Calculated properties

MPB, on r2SCAN with the gap of HSE06 predicts that Zn₃Se₂S [#9] has a smallest distance between the centers of two waveguides for 532 nm light of 590 nm.
r2SCAN, from the Fermi surface gives A15 Nb₃Al [#223] a mean plasma energy ħω_p of 4.36 eV.
HSE06 hybrid DFT predicts that Ho₂Be₂GeO₇ [#113] (remark: 4f levels left out) has a calculated band gap of 6.37 eV.
Boltzmann equation in r2SCAN+rVV10 predicts that anhydrite (CaSO4) [Cmcm] has a r2SCAN BTE coherent share of κ_lat at 300 K of 5.46 %, a max/min LTC anisotropy at 300 K (DFT-r2SCAN + BTE) of 1.11, a smallest principal value of the lattice thermal conductivity tensor at 300 K from the Boltzmann transport equation with r²SCAN of 5.72 W/m·K, an average frequency-normalised phonon linewidth at 300 K (Boltzmann transport, r2SCAN) of 2.11 % and an average κ_lat (r2SCAN+vdW, 300 K) of 5.97 W/m·K. When it is measured, the thermal conductivity is 5.6 W/(m K) (anhydrite, 298 K, k11 tensor component).
the Boltzmann equation for a metal (r2SCAN, scaled by Ziman's formula, with PBEsol's spin-orbit correction) gives Sc₅Bi₄Te [#87] a ρ_ph(77 K) from Ziman's formula (r2SCAN, with any SOC correction) of 4.17 micro-ohm cm.
r2SCAN, from the optical spectrum gives ZrSn₂ [#70] a Drude plasma energy ħω_p of 4.75 eV.
r2SCAN meta-GGA gives NiFeS₄ [#14] an absorption length at 30.4 nm (TDDFT) of 50.1 nm, an absorption length at 58.4 nm (TDDFT) of 7.8 nm, a TDDFT reflectance at 30.4 nm of 0.54 % and a TDDFT reflectance at 58.4 nm of 32.0 %.
r2SCAN+U with independent particles and r2SCAN+U's gap gives K₃V₃O₈ [#164] (gap: own, wavelength: 589, thickness: 500) an absorption coefficient at 589 nm of 0.01 per μm, a photovoltaic efficiency limit for an absorber thickness of 500 nm of 16.1 % and an ion-clamped dielectric constant within the independent-particle approximation (IPA) of 4.48.
r2SCAN meta-GGA predicts that Sc₃ZnGa₃ [#63] has a r2SCAN electron-phonon resistivity at 300 K in the lowest-resistivity direction of 45.21 micro-ohm cm, a maximum-to-minimum directional resistivity ratio from the r²SCAN functional of 2.46, an electron-phonon resistivity at 77 K in the Ziman approximation of 12.30 micro-ohm cm, a phonon-limited temperature coefficient of resistivity α (r2SCAN, 300 K) of 0.358 % per K, a Drude mean free time of electrons at 300 K from the r2SCAN functional of 8.2 fs and a plasma energy ħω_p (r2SCAN) of 2.88 eV.
HSE06 hybrid DFT gives CoSb₃ [#204] a calculated band gap of 0.74 eV. In the lab, it shows a band gap of 0.04 eV (skutterudite, single crystal, Shubnikov-de Haas).
r2SCAN meta-GGA predicts that Ti6CrRh5 [Cmmm] has a mean atomic volume of 14.5 Å^3/atom.
r2SCAN meta-GGA predicts that K₂ThTe₃ [#12] has a r2SCAN Boltzmann-transport lattice thermal conductivity κ_l along the best-conducting direction at 300 K of 1.39 W/m·K.